Crystal	Case	Method	Remark	Result
Si2Cl6/β-Si3N4(0001) with 6.0 F nm⁻² and 6.0 NH nm⁻²	molecular adsorbate, areal density 0.67 nm⁻²	r2SCAN+rVV10	-	distortion energy of the surface on adsorption 0.01 eV; energy cost of distorting the adsorbate from its free geometry to its adsorbed geometry 0.08 eV; interaction energy of the deformed adsorbate and surface -0.68 eV; nonlocal dispersion contribution to the adsorption energy -0.46 eV
ClF adsorbed on α-cristobalite SiO2(101) with 4.9 single silanols per nm²	coverage 0.61 per nm², intact	r2SCAN+rVV10	-	distortion energy of the surface on adsorption 0.16 eV; energy cost of distorting the adsorbate from its free geometry to its adsorbed geometry 0.06 eV; interaction energy of the deformed adsorbate and surface -0.77 eV; nonlocal dispersion contribution to the adsorption energy -0.12 eV; ΔZPE of adsorption 0.04 eV; maximum adsorbate vibrational wavenumber (harmonic approximation) 642 cm-1
SOCl2 on a Si(100)-(2×1) slab whose dimers each hold one OH and one H, with all OH on the same side of the row	molecular adsorbate, areal density 0.85 nm⁻²	r2SCAN+rVV10	at best metastable, as a reacted form is lower in r2SCAN+rVV10	distortion energy of the surface on adsorption 0.09 eV; energy cost of distorting the adsorbate from its free geometry to its adsorbed geometry 0.01 eV; interaction energy of the deformed adsorbate and surface -0.63 eV; nonlocal dispersion contribution to the adsorption energy -0.25 eV; ΔZPE of adsorption 0.02 eV; maximum adsorbate vibrational wavenumber (harmonic approximation) 1216 cm-1
NH3 on bare C-type (bixbyite) In2O3(111)	molecular adsorbate, areal density 0.56 nm⁻²	r2SCAN+rVV10	-	distortion energy of the surface on adsorption 0.10 eV; energy cost of distorting the adsorbate from its free geometry to its adsorbed geometry 0.01 eV; interaction energy of the deformed adsorbate and surface -1.21 eV; nonlocal dispersion contribution to the adsorption energy -0.13 eV; ΔZPE of adsorption 0.10 eV; maximum adsorbate vibrational wavenumber (harmonic approximation) 3585 cm-1
MgCp2 adsorbed on chlorinated monoclinic HfO2(-111), with 2.3 terminal Cl and 6.9 bridging Cl per nm²	molecular adsorbate, areal density 0.76 nm⁻²	r2SCAN+rVV10	-	distortion energy of the surface on adsorption 0.01 eV; energy cost of distorting the adsorbate from its free geometry to its adsorbed geometry 0.00 eV; interaction energy of the deformed adsorbate and surface -0.53 eV; nonlocal dispersion contribution to the adsorption energy -0.34 eV
1,3-dimethylimidazol-2-ylidene adsorbed on TiN(111), with a full layer of O in the places of the next N, and H on one O in three	coverage 1.08 per nm², intact	r2SCAN+rVV10	the search probably missed a loosely bound state; an idealized termination; at best metastable, as a reacted form is lower in r2SCAN+rVV10; a bond of the surface opens	distortion energy of the surface on adsorption 3.30 eV; energy cost of distorting the adsorbate from its free geometry to its adsorbed geometry 0.31 eV; interaction energy of the deformed adsorbate and surface -2.47 eV; nonlocal dispersion contribution to the adsorption energy -0.44 eV
borazine adsorbed on bare Cu(111)	molecular adsorbate, areal density 1.14 nm⁻²	r2SCAN+rVV10	-	distortion energy of the surface on adsorption 0.09 eV; energy cost of distorting the adsorbate from its free geometry to its adsorbed geometry 0.21 eV; interaction energy of the deformed adsorbate and surface -1.30 eV; nonlocal dispersion contribution to the adsorption energy -0.62 eV
adsorbed SF4 on a fluorinated α-Al2O3 (0001) surface carrying 15.3 bridging F atoms per nm²	molecular adsorbate, areal density 0.73 nm⁻²	r2SCAN+rVV10	-	distortion energy of the surface on adsorption 0.00 eV; energy cost of distorting the adsorbate from its free geometry to its adsorbed geometry 0.00 eV; interaction energy of the deformed adsorbate and surface -0.28 eV; nonlocal dispersion contribution to the adsorption energy -0.19 eV; ΔZPE of adsorption 0.01 eV; maximum adsorbate vibrational wavenumber (harmonic approximation) 860 cm-1